Calculated properties

trigonal MgGeN2 in P3m1, No. 156; r2SCAN meta-GGA; lowest ω_opt(Γ) (< 0 if imaginary) 166.0 cm-1
ZrRu3C in Pm-3m; DFT (PBE); lowest ω_opt(Γ) (< 0 if imaginary) 158.7 cm-1
hexagonal InGaS2 in P-6m2, No. 187, biaxially strained by +1.5% in the (0001) plane; optB88-vdW; lowest ω_opt(Γ) (< 0 if imaginary) 30.90 cm-1
Pb2SSe, isolated sheet; WC (remark: doubtful); lowest ω_opt(Γ) (< 0 if imaginary) 27.54 cm-1
tetragonal Ge2Si in I-4m2, No. 119, biaxially strained by +2% in the (001) plane; DFT-LDA; lowest ω_opt(Γ) (< 0 if imaginary) 81.64 cm-1
hexagonal Li3P, biaxially strained by -0.5% in the (11-20) plane; DFT (PBE); lowest ω_opt(Γ) (< 0 if imaginary) 126.6 cm-1
trigonal MnFeCo in P3m1, No. 156; MACE-MPA-0 (machine-learned potential); lowest ω_opt(Γ) (< 0 if imaginary) 99.07 cm-1
Sc3Ga2N5 in C2/m; PET-OMAD-S+D3(BJ) (machine-learned potential); lowest ω_opt(Γ) (< 0 if imaginary) 132.1 cm-1
tetragonal Cu2ZnTiS4 in I-4, No. 82; PET-OMat-S (machine-learned potential); lowest ω_opt(Γ) (< 0 if imaginary) 72.72 cm-1
Tc2Al in I4/mmm; optB88-vdW; lowest ω_opt(Γ) (< 0 if imaginary) 253.5 cm-1
trigonal LaYO3 in P3m1, No. 156, biaxially strained by -1.5% in the (10-10) plane; r2SCAN meta-GGA; lowest ω_opt(Γ) (< 0 if imaginary) 121.4 cm-1
trigonal CsKHfF6 in P3m1, No. 156; DFT (PBEsol); lowest ω_opt(Γ) (< 0 if imaginary) -39.57 cm-1; orientationally averaged electronic relative permittivity ε_r,∞ 2.227
MoSeTe, isolated sheet, uniaxial ΔL/L_0 = +0.75% along the in-plane direction orthogonal to a shortest lattice vector; Stillinger-Weber (force field); lowest ω_opt(Γ) (< 0 if imaginary) 136.4 cm-1
MgZnBr4 in Cmmm; SevenNet-l3i5 (machine-learned potential); lowest ω_opt(Γ) (< 0 if imaginary) -52.59 cm-1
tetragonal PbSi4C3Ge2 in I-4m2, No. 119; MACE-MPA-0 (machine-learned potential) (remark: doubtful: it relaxed to a cell whose proportions differ from the given one's by over 8%); lowest ω_opt(Γ) (< 0 if imaginary) 55.06 cm-1
orthorhombic VW3 in Cmmm, No. 65; DFT (PBEsol); lowest ω_opt(Γ) (< 0 if imaginary) 98.80 cm-1
Pb2HfTiO6 in P4mm; MACE-MPA-0 (machine-learned potential); lowest ω_opt(Γ) (< 0 if imaginary) -92.90 cm-1
rhombohedral CdZnSeTe in R3m, No. 160; r2SCAN meta-GGA; lowest ω_opt(Γ) (< 0 if imaginary) 39.63 cm-1
anatase HfO2, biaxially strained by +1% in the (001) plane; vdW-DF; lowest ω_opt(Γ) (< 0 if imaginary) 108.5 cm-1
cubic Pb2AlBiO6 in Fm-3m, No. 225; SevenNet-l3i5 (machine-learned potential); lowest ω_opt(Γ) (< 0 if imaginary) -171.9 cm-1
In4P2AsSb in Pm; PET-OMat-S+D3(BJ) (machine-learned potential); lowest ω_opt(Γ) (< 0 if imaginary) 27.75 cm-1
orthorhombic In2NP in Pmc21, No. 26, +2% uniaxial strain parallel to [100]; r2SCAN+rVV10; lowest ω_opt(Γ) (< 0 if imaginary) 60.43 cm-1
AuIn3 in Immm; MACE-MPA-0 (machine-learned potential); lowest ω_opt(Γ) (< 0 if imaginary) 23.74 cm-1
orthorhombic Sr2PdO3 in Immm, No. 71, biaxially strained by -1.5% in the (100) plane; DFT (PBE); lowest ω_opt(Γ) (< 0 if imaginary) -163.8 cm-1